* amorphous In-Zn-O with In:Zn = 2:1, H atom (of a hydroxyl; nearest O at 0.990 and 1.58 Å; its O has Zn at 1.96 Å (which has 4 O), In at 2.12 Å (6 O)) at interstitial H (charge -1; as a hydroxyl; nearest metals In at 2.5 Å, Zn at 2.5 Å, In at 2.6 Å, In at 2.7 Å and In at 3.0 Å): r²SCAN (remark: such values missed their lab check, which had only other elements; a learned potential made the glass; it may ionize in a larger cell; metals trap two of the electrons, and in HSE06 such forms are almost never as stable as charge +1) C_Q (e²qQ/h) of ²H 0.209 MHz, EFG asymmetry parameter η 0.05
* amorphous In-Ga-Zn oxide (In:Ga:Zn = 3:1:1), H atom (neighbours In at 1.83 Å (which has 5 O), In at 2.29 Å (5 O); nearest O at 2.57 and 2.58 Å) at interstitial H (charge -1; as H on metal; nearest metals In at 1.8 Å, In at 2.3 Å, In at 2.7 Å, In at 3.0 Å and Ga at 3.2 Å): r²SCAN (remark: such values missed their lab check, which had only other elements; a learned potential made the glass; usually not the lowest form at this charge) C_Q (e²qQ/h) of ²H 0.042 MHz, EFG asymmetry parameter η 0.34
* amorphous In-Ga-O with In:Ga = 2:1, H atom (neighbours Ga at 1.64 Å (which has 4 O), In at 2.26 Å (5 O); nearest O at 2.53 and 2.75 Å) at an O vacancy holding one H (charge +1; as H on metal; the missing O was bonded to 2 In and 2 Ga; nearest metals Ga at 1.8 Å, In at 2.2 Å, Ga at 2.3 Å, In at 2.4 Å and Ga at 3.4 Å): r²SCAN (remark: such values missed their lab check, which had only other elements; a learned potential made the glass; the structure isn't a minimum in HSE06) C_Q (e²qQ/h) of ²H 0.064 MHz, EFG asymmetry parameter η 0.10
* amorphous In-Ga-O with In:Ga = 1:5, H atom (neighbours Ga at 1.52 Å (which has 3 O), In at 2.30 Å (6 O); nearest O at 2.19 and 2.60 Å) at interstitial H (charge -1; as H on metal; nearest metals Ga at 1.5 Å, In at 2.3 Å, Ga at 2.3 Å, Ga at 3.5 Å and Ga at 3.5 Å): r²SCAN (remark: such values missed their lab check, which had only other elements; a learned potential made the glass; usually not the lowest form at this charge; includes a lasting rearrangement of the glass) C_Q (e²qQ/h) of ²H 0.084 MHz, EFG asymmetry parameter η 0.23
* a-InGaZnO (In:Ga:Zn = 2:3:1), H atom (neighbours In at 1.78 Å (which has 4 O); nearest O at 2.49 and 2.62 Å) at an O vacancy holding one H (charge -1; as H on metal; the missing O was bonded to 2 In and 1 Ga; nearest metals In at 1.6 Å, Ga at 2.4 Å, In at 2.4 Å, Ga at 2.8 Å and Zn at 3.1 Å): r²SCAN (remark: such values missed their lab check, which had only other elements; a learned potential made the glass; metals trap two of the electrons, and in HSE06 such forms are almost never as stable as charge +1) C_Q (e²qQ/h) of ²H 0.043 MHz, EFG asymmetry parameter η 0.30
* am-Ga2O3, H atom (neighbours Ga at 1.65 Å (which has 4 O), Ga at 2.10 Å (4 O); nearest O at 2.48 and 2.55 Å) at an O vacancy holding one H (charge +1; as H on metal; the missing O was bonded to 3 Ga; nearest metals Ga at 1.9 Å, Ga at 2.1 Å, Ga at 2.1 Å, Ga at 3.0 Å and Ga at 3.2 Å): LAK on r²SCAN geometries (remark: such values missed their lab check, which had only other elements; a learned potential made the glass) C_Q (e²qQ/h) of ²H 0.059 MHz, EFG asymmetry parameter η 0.34
* amorphous In-Ga-O with In:Ga = 1:2, H atom (neighbours Ga at 1.79 Å (which has 3 O), In at 1.94 Å (5 O); nearest O at 2.59 and 2.61 Å) at an O vacancy holding one H (charge -1; as H on metal; the missing O was bonded to 2 Ga; nearest metals Ga at 1.4 Å, Ga at 1.7 Å, Ga at 2.6 Å, In at 2.9 Å and In at 3.5 Å): HSE06 on r²SCAN geometries (remark: such values missed their lab check, which had only other elements; a learned potential made the glass; metals trap two of the electrons, and in HSE06 such forms are almost never as stable as charge +1) C_Q (e²qQ/h) of ²H 0.049 MHz, EFG asymmetry parameter η 0.45
* amorphous Ga-Zn-O with Ga:Zn = 5:1, H atom (neighbours Ga at 1.55 Å (which has 4 O), Ga at 2.20 Å (3 O); nearest O at 2.56 and 2.61 Å) at an O vacancy holding one H (charge -1; as H on metal; the missing O was bonded to 3 Ga; nearest metals Ga at 1.9 Å, Ga at 2.0 Å, Ga at 2.5 Å, Ga at 2.9 Å and Zn at 3.0 Å): HSE06 on r²SCAN geometries (remark: such values missed their lab check, which had only other elements; a learned potential made the glass; metals trap two of the electrons; includes a lasting rearrangement of the glass) C_Q (e²qQ/h) of ²H 0.082 MHz, EFG asymmetry parameter η 0.08
* amorphous Ga-Zn-O with Ga:Zn = 1:1, H atom (of a hydroxyl; nearest O at 0.984 and 1.98 Å; its O has Zn at 1.96 Å (which has 3 O), Zn at 2.13 Å (4 O), Zn at 2.25 Å (4 O)) at an O vacancy holding two H (charge +2; as one H on metal and a hydroxyl; the missing O was bonded to 1 Ga and 2 Zn; nearest metals Ga at 1.7 Å, Zn at 2.1 Å, Zn at 2.1 Å, Zn at 2.9 Å and Zn at 3.8 Å): HSE06 on r²SCAN geometries (remark: such values missed their lab check, which had only other elements; a learned potential made the glass) C_Q (e²qQ/h) of ²H 0.243 MHz, EFG asymmetry parameter η 0.02
* amorphous In-Ga-Zn oxide (In:Ga:Zn = 1:2:1), H atom (neighbours Ga at 1.67 Å (which has 4 O), Zn at 1.77 Å (3 O); nearest O at 2.93 and 2.95 Å) at an O vacancy holding two H (charge +2; as one H on metal and a hydroxyl; the missing O was bonded to 1 In, 1 Ga and 1 Zn; nearest metals Zn at 1.9 Å, Ga at 2.1 Å, In at 2.9 Å, Ga at 3.3 Å and Ga at 3.3 Å): r²SCAN (remark: such values missed their lab check, which had only other elements; a learned potential made the glass) C_Q (e²qQ/h) of ²H 0.069 MHz, EFG asymmetry parameter η 0.26
* amorphous Ga-Zn-O with Ga:Zn = 1:5, H atom (neighbours Zn at 1.67 Å (which has 2 O), Zn at 1.88 Å (3 O), Zn at 2.04 Å (4 O); nearest O at 2.52 and 2.64 Å) at an O vacancy holding two H (charge 0; as two H on metals; the missing O was bonded to 1 Ga and 3 Zn; nearest metals Zn at 1.6 Å, Ga at 2.0 Å, Zn at 2.2 Å, Zn at 2.3 Å and Ga at 3.3 Å): LAK on r²SCAN geometries (remark: such values missed their lab check, which had only other elements; a learned potential made the glass) C_Q (e²qQ/h) of ²H 0.040 MHz, EFG asymmetry parameter η 0.64
* a-InGaZnO (In:Ga:Zn = 1:1:4), H atom (neighbours Zn at 1.67 Å (which has 4 O), Zn at 1.79 Å (4 O), Zn at 2.04 Å (4 O); nearest O at 2.36 and 2.39 Å) at an O vacancy with one H 4.2 Å away (charge -1; as H on metal; the missing O was bonded to 1 In and 3 Zn; the metals nearest to the vacant site are Ga at 1.5 Å, In at 1.8 Å, Zn at 2.5 Å, Zn at 2.6 Å and Zn at 3.3 Å): LAK on r²SCAN geometries (remark: such values missed their lab check, which had only other elements; a learned potential made the glass; metals trap two of the electrons, and in HSE06 such forms are almost never as stable as charge +1) C_Q (e²qQ/h) of ²H 0.053 MHz, EFG asymmetry parameter η 0.36
* amorphous In-Zn-O with In:Zn = 1:1, H atom (neighbours Zn at 1.61 Å (which has 3 O), In at 2.04 Å (6 O); nearest O at 2.47 and 2.65 Å) at interstitial H (charge -1; as H on metal; nearest metals Zn at 1.6 Å, In at 2.0 Å, In at 2.7 Å, Zn at 2.7 Å and Zn at 2.8 Å): r²SCAN (remark: such values missed their lab check, which had only other elements; a learned potential made the glass; usually not the lowest form at this charge; includes a lasting rearrangement of the glass) C_Q (e²qQ/h) of ²H 0.067 MHz, EFG asymmetry parameter η 0.21
* a-InGaZnO (In:Ga:Zn = 2:1:3), H atom (of a hydroxyl; nearest O at 0.974 and 1.99 Å; its O has Ga at 2.00 Å (which has 5 O), Zn at 2.04 Å (4 O), In at 2.35 Å (6 O)) at interstitial H (charge +1; as a hydroxyl; nearest metals Ga at 2.4 Å, In at 2.5 Å, Zn at 2.6 Å, Zn at 2.7 Å and In at 3.2 Å): HSE06 on r²SCAN geometries (remark: such values missed their lab check, which had only other elements; a learned potential made the glass; includes a lasting rearrangement of the glass) C_Q (e²qQ/h) of ²H 0.274 MHz, EFG asymmetry parameter η 0.04
* a-InGaZnO (In:Ga:Zn = 1:1:2), H atom (neighbours Ga at 1.72 Å (which has 5 O), Zn at 2.18 Å (4 O), In at 2.18 Å (5 O); nearest O at 2.41 and 2.42 Å) at interstitial H (charge -1; as H on metal; nearest metals Ga at 1.7 Å, Zn at 2.2 Å, In at 2.2 Å, Zn at 2.8 Å and In at 3.1 Å): LAK on r²SCAN geometries (remark: such values missed their lab check, which had only other elements; a learned potential made the glass; usually not the lowest form at this charge) C_Q (e²qQ/h) of ²H 0.033 MHz, EFG asymmetry parameter η 0.76
* amorphous In-Ga-Zn oxide (In:Ga:Zn = 4:1:1), H atom (neighbours Ga at 1.64 Å (which has 3 O), In at 1.98 Å (5 O); nearest O at 2.52 and 2.55 Å) at interstitial H (charge -1; as H on metal; nearest metals Ga at 1.6 Å, In at 2.0 Å, In at 3.1 Å, In at 3.3 Å and In at 3.4 Å): LAK on r²SCAN geometries (remark: such values missed their lab check, which had only other elements; a learned potential made the glass; usually not the lowest form at this charge; includes a lasting rearrangement of the glass) C_Q (e²qQ/h) of ²H 0.080 MHz, EFG asymmetry parameter η 0.12
* amorphous Ga-Zn-O with Ga:Zn = 2:1, H atom (neighbours Ga at 1.65 Å (which has 3 O), Zn at 1.84 Å (3 O); nearest O at 2.59 and 2.71 Å) at an O vacancy holding one H (charge +1; as H on metal; the missing O was bonded to 2 Ga and 1 Zn; nearest metals Zn at 1.9 Å, Ga at 2.0 Å, Ga at 2.5 Å, Ga at 3.1 Å and Ga at 3.2 Å): r²SCAN (remark: such values missed their lab check, which had only other elements; a learned potential made the glass) C_Q (e²qQ/h) of ²H 0.062 MHz, EFG asymmetry parameter η 0.32
* a-InGaZnO (In:Ga:Zn = 3:2:1), H atom (of a hydroxyl; nearest O at 0.979 and 2.13 Å; its O has In at 2.16 Å (which has 6 O), In at 2.30 Å (5 O), In at 2.37 Å (6 O)) at interstitial H (charge +1; as a hydroxyl; nearest metals In at 2.5 Å, In at 2.5 Å, In at 2.6 Å, In at 3.1 Å and Ga at 3.3 Å): LAK on r²SCAN geometries (remark: such values missed their lab check, which had only other elements; a learned potential made the glass) C_Q (e²qQ/h) of ²H 0.255 MHz, EFG asymmetry parameter η 0.06
* low-density a-InGaZnO4 (ρ = 5.24 g/cm³), H atom (of a hydroxyl; nearest O at 0.987 and 1.76 Å; its O has Zn at 2.00 Å (which has 4 O), Zn at 2.06 Å (4 O), Zn at 2.11 Å (4 O)) at interstitial H (charge +1; as a hydroxyl; nearest metals Zn at 2.4 Å, Zn at 2.4 Å, Zn at 2.7 Å, In at 2.8 Å and Ga at 2.9 Å): r²SCAN (remark: such values missed their lab check, which had only other elements; a learned potential made the glass; includes a lasting rearrangement of the glass) C_Q (e²qQ/h) of ²H 0.225 MHz, EFG asymmetry parameter η 0.08
* amorphous In-Zn-O with In:Zn = 1:2, H atom (neighbours Zn at 1.66 Å (which has 4 O), Zn at 1.67 Å (3 O); nearest O at 2.50 and 2.58 Å) at an O vacancy holding one H (charge +1; as H on metal; the missing O was bonded to 5 Zn; nearest metals Zn at 1.9 Å, Zn at 2.0 Å, Zn at 2.1 Å, Zn at 2.4 Å and Zn at 2.5 Å): r²SCAN (remark: such values missed their lab check, which had only other elements; a learned potential made the glass) C_Q (e²qQ/h) of ²H 0.063 MHz, EFG asymmetry parameter η 0.41
* amorphous In-Zn-O with In:Zn = 5:1, H atom (of a hydroxyl; nearest O at 0.968 and 2.11 Å; its O has In at 2.13 Å (which has 6 O), In at 2.29 Å (5 O), In at 2.36 Å (6 O)) at interstitial H (charge +1; as a hydroxyl; nearest metals In at 2.5 Å, In at 2.6 Å, In at 2.7 Å, In at 2.8 Å and In at 3.2 Å): r²SCAN (remark: such values missed their lab check, which had only other elements; a learned potential made the glass) C_Q (e²qQ/h) of ²H 0.291 MHz, EFG asymmetry parameter η 0.04
* amorphous Ga-Zn-O with Ga:Zn = 1:2, H atom (of a hydroxyl; nearest O at 0.969 and 2.31 Å; its O has Zn at 2.08 Å (which has 4 O), Zn at 2.21 Å (3 O), Zn at 2.24 Å (5 O)) at interstitial H (charge -1; as a hydroxyl; nearest metals Zn at 2.3 Å, Zn at 2.4 Å, Zn at 2.6 Å, Zn at 2.7 Å and Ga at 3.0 Å): HSE06 on r²SCAN geometries (remark: such values missed their lab check, which had only other elements; a learned potential made the glass; metals trap two of the electrons, and in HSE06 such forms are almost never as stable as charge +1; includes a lasting rearrangement of the glass) C_Q (e²qQ/h) of ²H 0.299 MHz, EFG asymmetry parameter η 0.04
* amorphous In-Ga oxide (In:Ga = 1:1), H atom (neighbours Ga at 1.55 Å (which has 4 O), Ga at 1.73 Å (5 O); nearest O at 2.28 and 2.33 Å) at interstitial H (charge -1; as H on metal; nearest metals Ga at 1.5 Å, Ga at 1.7 Å, Ga at 2.9 Å, In at 3.0 Å and In at 3.3 Å): HSE06 on r²SCAN geometries (remark: such values missed their lab check, which had only other elements; a learned potential made the glass; usually not the lowest form at this charge) C_Q (e²qQ/h) of ²H 0.108 MHz, EFG asymmetry parameter η 0.18